Within r²SCAN+rVV10, polar orthorhombic (Pca21) Hf0.5Zr0.5O2 with Ca on 3.12% of the cation sites and compensating vacancies on 1.56% of the O sites ((001) film at -2% biaxial strain, one quasi-random Zr16Hf15CaO63 cell, uniform polarization reversal with oxygen crossing the cation planes, through Pbcm) is found to have a mean displacement of the anion sublattice relative to the cation sublattice of 0.691 angstrom and an anion effective charge Z_eff averaged over its displacement of -1.96 e.

Within HSE, titanium on the hafnium site in baddeleyite-type hafnium oxide (spin state with total moment 1 μB for defect charge +1 and 0 μB for defect charge 0) (remark: from an extrapolated curve; such values missed their lab check) is found to have a lattice relaxation energy in charge state +1, starting from the relaxed structure of charge state 0 of 1.07 eV and an electron–phonon coupling strength (Huang–Rhys factor) in charge state +1, from the geometry of charge state 0 of 30.

Within optB88-vdW//rev-vdW-DF2, CHC* → CH* + C* on Rh(211) (remark: not checked against measurements) is found to have a ΔE_rxn (species adsorbed separately) of 0.11 eV.

The reaction Ru(tmm)(CO)3 → Ru(tmm)(CO)2* + CO (Ru(tmm)(CO)3 = tricarbonyl(trimethylenemethane)ruthenium) on amorphous Al2O3 with 7.2 OH/nm² (surface cell area 1.11 nm², p = 10 Pa) was studied in transition-state theory on r²SCAN+rVV10 (remark: this method missed its lab check on sticking probabilities; a lower path may exist; one patch of a glass that a learned potential made; the slab has a lower form), where its log10 of the net rate per site in s⁻¹ at 150 °C, ignoring competing reactions equals -10.4, its log10 of the net rate per site in s⁻¹ at 250 °C, ignoring competing reactions equals -8.5, its log10 of the net rate per site in s⁻¹ at 350 °C, ignoring competing reactions equals -7.1 and its log10 of the net rate per site in s⁻¹ at 450 °C, ignoring competing reactions equals -6.2.

Within transition-state theory on r²SCAN+rVV10, the reaction PH3(g) → PH2* + H* (dissociative adsorption) at the two atoms of one dimer (bare Si and bare Si) on clean Si(001)-(2×1) with one top-layer Sb neighbour that is not bonded to the reaction site, at the nearest like site (cell cross-section 2.36 nm² parallel to the surface) (remark: this method missed its lab check on barriers; the adsorbed state is at another site) is found to have a log10 k (s⁻¹) for barrier crossing from the adsorbed state, 400 °C of 7.5, a log10 k (s⁻¹) for barrier crossing from the adsorbed state, 600 °C of 8.6, a log10 k (s⁻¹) for barrier crossing from the adsorbed state, 800 °C of 9.4 and a log10 k (s⁻¹) for barrier crossing from the adsorbed state, 1000 °C of 9.9.

Within transition-state theory on r²SCAN+rVV10 (no better than guessing on published processes), the initial uptake of bis(ethylcyclopentadienyl)ruthenium after the inhibitor CF3COOH (100 Pa; a full layer wherever it stays) on clean Ru(0001) vs. a-Si3N4 bearing 4.3 NH2/nm² and 4.3 NH/nm² (precursor pressure of 10 Pa) (remark: this method missed its lab check on sticking probabilities; first steps on ideal surfaces, not a film's selectivity; one patch of a glass that a learned potential made; the slab has a lower form; this approach missed its lab check on selectivity; uptake on Si3N4 may be too high) is found to have a log10 of the Ru(0001)/Si3N4 uptake rate ratio at 150 °C of 0.3.

The reaction Ru(dmbd)(CO)3 → Ru(dmbd)(CO)2* + CO* (Ru(dmbd)(CO)3 = tricarbonyl(2,3-dimethylbutadiene)ruthenium) at a full inhibitor layer of butylphosphonic acid (bound by BuPO3H2 → PC4H10O3* + ½ H2; 5.4 per nm²), less one molecule per cell, on bare Cu(111) (1.48 nm² cell, gas at 10 Pa) was studied in transition-state theory on optB88-vdW//r²SCAN+rVV10 (remark: not checked against measurements; a higher saddle may lie on the way; from a constrained structure, not a true saddle; the inhibitors move aside, over an unknown barrier; the product can fall back, so it assumes a further step that takes 1 s; the reference layer relaxed to a lower form; the top may be a constrained point on the way into the layer; with estimated vibrations), where its log10 of the net rate per site in s⁻¹ at 150 °C, ignoring competing reactions equals -33.9, its log10 of the net rate per site in s⁻¹ at 250 °C, ignoring competing reactions equals -30.6 and its log10 of the net rate per site in s⁻¹ at 350 °C, ignoring competing reactions equals -28.3.

gaseous Se(iPr)2 (name: diisopropylselenium) was studied in PBE0-D3(BJ)//ωB97X-D3(BJ) (remark: not checked against measurements; the ion is at best metastable), where its adiabatic EA with the anion optimized to a complex of weakly interacting fragments equals -0.40 eV and its vertical electron detachment energy of the weakly bound anionic fragment complex equals 1.93 eV.

Within DD-RSH-CAM, Rh on Zr's site in monoclinic ZrO2 (P21/c) (remark: the carriers may be the host's own; a charge may not be stable; a further charge may be stable) is found to have a most positive thermodynamically stable charge state of 5 e.

the gas-phase dissociative ionization e⁻ + AlHEt2 → AlEt2 + H⁺ + 2 e⁻ was studied in r²SCAN-D4//ωB97X-D3(BJ) (remark: not checked against measurements), where its 0 K thermochemical threshold energy equals 17.03 eV.

MoBr4* → MoBr3* + Br* on the Si-terminated Mo3Si(110) surface was studied in optB88-vdW//rev-vdW-DF2 (remark: this method puts whole depositions too far uphill), where its ΔE_rxn (species adsorbed separately) equals -0.52 eV.

polar orthorhombic (Pca21) ZrO2 with Y on 6.25% of the cation sites, Ge on 3.12% of the cation sites and compensating vacancies on 1.56% of the O sites (stress-free, one quasi-random Zr29Y2GeO63 cell, single domain, axis 1 the long one and 3 along the polarization as counted from fluorite) was studied in GGA-PBEsol (remark: not checked against measurements; functionals disagree widely), where its e33 equals -1.20 C/m².

A Si atom (in C2H8NSi; bonded to 2 H and N, and to O of the surface) of the adsorbed product of the step O-SiH2(NEt2)* → O-SiH2(NHEt)* + CH2=CH2 (earlier: SiH2(NEt2)2 binds at O-H and loses NEt2 as HNEt2) on α-cristobalite SiO2(101) with 4.9 single silanols per nm² (coverage 0.61 per nm²) was studied in PBEsol ΔSCF on r²SCAN+rVV10 geometries (remark: its lab check passed, but had no case like this; the product may have lower forms), where its Si 2p3/2 core-level binding energy (CLBE, from the surface's pre-adsorption vacuum level, aligned to one measured peak) equals 107.38 eV and its EB(Si 2p3/2) − EB(substrate Si 2p3/2) equals -1.02 eV.

an O vacancy with added 2 H near the interface of amorphous HfO2 on amorphous In2O3 (0.0 Å into the amorphous HfO2 from interface 1) was studied in HISS (remark: one site in one model; a lower structure may be missing; the passivant doesn't stay bonded at the defect; a nearby site is lower; a lower state of another sort isn't counted; its depth differs with its charge; not checked against measurements), where its binding energy against dissociation into 2 free H atoms (positive = bound), at EF = EV of amorphous In2O3 equals 11.32 eV and its EB (positive = exothermic binding) from 2 atomic H, midgap EF in a-In2O3 equals 8.36 eV.

Within r²SCAN, manganese on the gallium site in β-gallium oxide (Ga site surrounded by 6 O atoms averaging 2.00 Å away, m_tot(q = +1) = 3 μB, m_tot(q = 0) = 4 μB) (remark: the host also self-traps holes; such values missed their lab check) is found to have a FWHM at 0 K of the luminescence from hole capture by a centre of charge 0 of 0.55 eV.

Hydrogen on the arsenic site in cubic boron arsenide (F-43m) (q = -1, spin 1/2, with off-center relaxation of H, phonon-electron scattering omitted) was studied in HSE06 (partly with r²SCAN force constants) + T-matrix and Boltzmann transport (remark: the same calculation in r2SCAN missed its lab check on dopants that give free carriers; leaves out scattering by the defect's spin or reorientation), where its defect concentration nd that lowers κL by 10% at 300 K equals 2.9e+17 cm^-3 and its defect concentration nd that lowers κL by 50% at 300 K equals 2.9e+18 cm^-3.

P42/nmc tetragonal ZrO2 containing 6.25% gallium and 6.25% tantalum on the metal sites (fully relaxed, single Zr28Ga2Ta2O64 SQS) was studied in r²SCAN+rVV10, where its Q_Bader(Ga), mean equals 2.00 e, its Q_Bader(Zr), mean equals 2.69 e, its Q_Bader(Ta), mean equals 3.04 e and its Q_Bader(O), mean equals -1.34 e.

Within r²SCAN on HSE06 geometries, a pair made of tungsten on the indium site and a zinc monovacancy in monoclinic IGZO (P2/m) (Ga and Zn arranged in rows, spin-1/2 defect of charge +2, on the In site surrounded by 6 O at 2.19 Å on average, symmetry close to C1) (remark: not fully relaxed) is found to have a total net spin on gallium atoms of -0.02 electrons, a total net spin on indium atoms of 0.00 electrons, a total net spin on oxygen atoms of 1.00 electrons, a total net spin on tungsten atoms of 0.00 electrons and a total net spin on zinc atoms of 0.02 electrons.

Within HSE06 on r²SCAN geometries, Ga_i in amorphous AlN (cell average, taking the minimum-energy configuration from each cell) (remark: not checked against measurements; a learned potential made the glass) is found to have a (+3/+1) charge transition level above the VBM of 1.46 eV.

Within scalar-relativistic CCSD(T), an isolated neutral Na–Y atom pair (state: lowest found, energy reference: free atoms) (remark: not checked against measurements) is found to have an E_int at R = 1.3 Å of 28.96 eV, an E_int at R = 1.4 Å of 20.54 eV, an E_int at R = 1.5 Å of 14.48 eV, an E_int at R = 1.6 Å of 10.20 eV, an E_int at R = 1.8 Å of 5.296 eV and an E_int at R = 2 Å of 2.927 eV.

Within r²SCAN, a suspended 0.98 nm diameter [110]-oriented nanowire of cubic rhodium aluminide (Pm-3m) (24 atoms per unit cell, composition Al12Rh12, T = 300 K, transport along the wire axis) (remark: not checked against measurements) is found to have a Sharvin conductance at a Fermi-level offset of -0.2 eV of 5.65 G₀, a Sharvin conductance at a Fermi-level offset of -0.1 eV of 7.01 G₀, a Sharvin conductance at a Fermi-level offset of +0.1 eV of 5.56 G₀ and a Sharvin conductance at a Fermi-level offset of +0.2 eV of 6.36 G₀.

Within ωB97X-D3(BJ), gaseous SnCl3(OH)⁺ (doublet, cation of: trichloro(hydroxo)tin) is found to have a largest Cl–Sn–O bond angle of 112 °.

Within r²SCAN+rVV10//rev-vdW-DF2, the reaction 8/7 MoSi2(s) + MoI4(g) → 3/7 Mo5Si3(s) + SiI4(g) (remark: this method missed its lab check, putting depositions too far uphill) is found to have a reaction energy (electronic) of -0.94 eV, a ΔG at 200 °C with each gas at 1 bar of -0.85 eV, a ΔG at 300 °C with each gas at 1 bar of -0.83 eV and a ΔG at 400 °C with each gas at 1 bar of -0.81 eV.

gaseous SiFCl3 (name: trichlorofluorosilane) was studied in B2GP-PLYP-D3(BJ)//ωB97X-D3(BJ), where its vertical IE equals 12.02 eV, its adiabatic ionization energy (AIE) equals 11.63 eV and its AEA equals 0.55 eV.